DFT results

polar orthorhombic (Pca21) Hf0.5Zr0.5O2 with Ce on 6.25% of the cation sites, (111) film at -3% biaxial strain, one quasi-random Hf15Zr15Ce2O64 cell, uniform polarization reversal with the polar and spacer layers swapping roles / r2SCAN (remark: the same calculation in r2SCAN+rVV10 missed its lab check; real films switch at far lower fields) / intrinsic coercive field from the path's steepest slope (forward): 6.8 MV/cm / intrinsic coercive field from the path's steepest slope (backward): 7.8 MV/cm
polar orthorhombic (Pca21) Hf0.5Zr0.5O2 with Ca on 3.12% of the cation sites and compensating vacancies on 1.56% of the O sites, film orientation (001), biaxial strain -2%, one Zr16Hf15CaO63 SQS, switching path: uniform, polar ↔ spacer layer swap / r2SCAN (remark: the same calculation in r2SCAN+rVV10 missed its lab check; real films switch at far lower fields) / intrinsic coercive field from the path's steepest slope (forward): 10.6 MV/cm / intrinsic coercive field from the path's steepest slope (backward): 10.3 MV/cm
polar orthorhombic (Pca21) ZrO2 with In on 12.5% of the cation sites and compensating vacancies on 3.12% of the O sites, zero stress, one Zr28In4O62 SQS supercell, coherent switching, oxygen moving across the cation planes, Pbcm pathway / r2SCAN (remark: the same calculation in r2SCAN+rVV10 missed its lab check; real films switch at far lower fields) / intrinsic coercive field from the path's steepest slope (forward): 14.5 MV/cm / intrinsic coercive field from the path's steepest slope (backward): 14.3 MV/cm
wurtzite AlN doped with 16.7% La on the cation sites, (0001) film with ε_xx = ε_yy = +1% in the film plane, one Al40La8N48 SQS supercell, all dipoles reversed together via the layered hexagonal structure / PBEsol (remark: the same calculation in r2SCAN+rVV10 missed its lab check; real films switch at far lower fields) / intrinsic coercive field from the path's steepest slope (forward): 32.7 MV/cm / intrinsic coercive field from the path's steepest slope (backward): 31.0 MV/cm
polar orthorhombic (Pca21) HfO2 with Cd on 6.25% of the cation sites and compensating vacancies on 3.12% of the O sites, stress-free, one quasi-random Hf30Cd2O62 cell, uniform polarization reversal with oxygen crossing the cation planes, through Pbcm / PBEsol (remark: the same calculation in r2SCAN+rVV10 missed its lab check; real films switch at far lower fields) / intrinsic coercive field from the path's steepest slope (forward): 18.9 MV/cm / intrinsic coercive field from the path's steepest slope (backward): 18.9 MV/cm
polar orthorhombic (Pca21) ZrO2 with Ce on 6.25% of the cation sites, biaxially strained (-2%) (001) film, single Zr30Ce2O64 SQS, coherent polarization reversal through the tetragonal structure / PBEsol (remark: the same calculation in r2SCAN+rVV10 missed its lab check; real films switch at far lower fields) / intrinsic coercive field from the path's steepest slope (forward): 8.6 MV/cm / intrinsic coercive field from the path's steepest slope (backward): 8.1 MV/cm
HfO2:Sn (polar orthorhombic, Pca2_1) with Sn on 3.12% of cation sites and 3.12% of O sites vacant, the vacancies uncompensated, unstressed, a single quasi-random Hf31SnO62 supercell, uniform P reversal in which polar and spacer layers trade places / r²SCAN+rVV10 (remark: this method missed its lab check; another path to the same state is lower; real films switch at far lower fields) / intrinsic coercive field from the path's steepest slope (forward): 15.7 MV/cm / intrinsic coercive field from the path's steepest slope (backward): 13.5 MV/cm
polar orthorhombic (Pca21) Hf0.5Zr0.5O2 with Ge on 6.25% of the cation sites, film orientation (001), biaxial strain -3%, one Hf15Zr15Ge2O64 SQS, switching path: uniform, polar ↔ spacer layer swap / r2SCAN (remark: the same calculation in r2SCAN+rVV10 missed its lab check; real films switch at far lower fields) / intrinsic coercive field from the path's steepest slope (forward): 13.3 MV/cm / intrinsic coercive field from the path's steepest slope (backward): 12.9 MV/cm
charge-compensated Y/Ti co-doped polar orthorhombic Hf0.5Zr0.5O2 (Pca2_1) with Y on 12.5% and Ti on 6.25% of cation sites and vacancies on 3.12% of O sites, zero stress, one Hf13Zr13Y4Ti2O62 SQS supercell, coherent switching, oxygen moving across the cation planes, Pbcm pathway / r2SCAN (remark: the same calculation in r2SCAN+rVV10 missed its lab check; real films switch at far lower fields) / intrinsic coercive field from the path's steepest slope (forward): 15.7 MV/cm / intrinsic coercive field from the path's steepest slope (backward): 22.1 MV/cm
wurtzite GaN with Zn on 12.5% of the cation sites and Ti on 12.5% of the cation sites, stress-free, one quasi-random Ga36Zn6Ti6N48 cell, uniform polarization reversal through the layered hexagonal structure / r2SCAN (remark: the same calculation in r2SCAN+rVV10 missed its lab check; real films switch at far lower fields) / intrinsic coercive field from the path's steepest slope (forward): 29.3 MV/cm / intrinsic coercive field from the path's steepest slope (backward): 30.1 MV/cm
polar orthorhombic (Pca21) Hf0.5Zr0.5O2 with Lu on 12.5% of the cation sites and compensating vacancies on 3.12% of the O sites, unstressed, a single quasi-random Hf14Zr14Lu4O62 supercell, uniform P reversal in which polar and spacer layers trade places / PBEsol (remark: the same calculation in r2SCAN+rVV10 missed its lab check; real films switch at far lower fields) / intrinsic coercive field from the path's steepest slope (forward): 6.2 MV/cm / intrinsic coercive field from the path's steepest slope (backward): 2.8 MV/cm
Hf0.5Zr0.5O2, polar orthorhombic phase (Pca21), film orientation (001), biaxial strain +2%, one Hf16Zr16O64 SQS, switching path: uniform, polar ↔ spacer layer swap / PBEsol (remark: the same calculation in r2SCAN+rVV10 missed its lab check; real films switch at far lower fields) / intrinsic coercive field from the path's steepest slope (forward): 34.2 MV/cm / intrinsic coercive field from the path's steepest slope (backward): 31.3 MV/cm
polar orthorhombic (Pca21) ZrO2 with Ti on 6.25% of the cation sites, biaxially strained (-1%) (111) film, single Zr30Ti2O64 SQS, coherent polarization reversal through the tetragonal structure / r2SCAN (remark: the same calculation in r2SCAN+rVV10 missed its lab check; real films switch at far lower fields) / intrinsic coercive field from the path's steepest slope (forward): 8.4 MV/cm / intrinsic coercive field from the path's steepest slope (backward): 8.7 MV/cm
wurtzite Zn0.67Mg0.33O with Y on 4.17% of the cation sites and compensating vacancies on 2.08% of the cation sites, stress-free, one quasi-random Zn29Mg16Y2O48 cell, uniform polarization reversal through the layered hexagonal structure / r2SCAN (remark: the same calculation in r2SCAN+rVV10 missed its lab check; real films switch at far lower fields) / intrinsic coercive field from the path's steepest slope (forward): 9.6 MV/cm / intrinsic coercive field from the path's steepest slope (backward): 8.8 MV/cm
polar orthorhombic (Pca21) HfO2 with B on 12.5% of the cation sites and compensating vacancies on 3.12% of the O sites, zero stress, one Hf28B4O62 SQS supercell, coherent switching, oxygen moving across the cation planes, Pbcm pathway / r²SCAN+rVV10 (remark: this method missed its lab check; real films switch at far lower fields) / intrinsic coercive field from the path's steepest slope (forward): 38.9 MV/cm / intrinsic coercive field from the path's steepest slope (backward): 44.9 MV/cm
polar orthorhombic (Pca21) Hf0.5Zr0.5O2 with Ga on 18.8% of the cation sites and compensating vacancies on 4.69% of the O sites, zero stress, one Hf13Zr13Ga6O61 SQS supercell, coherent switching, oxygen moving across the cation planes, Pbcm pathway / r2SCAN (remark: the same calculation in r2SCAN+rVV10 missed its lab check; real films switch at far lower fields) / intrinsic coercive field from the path's steepest slope (forward): 18.1 MV/cm / intrinsic coercive field from the path's steepest slope (backward): 18.9 MV/cm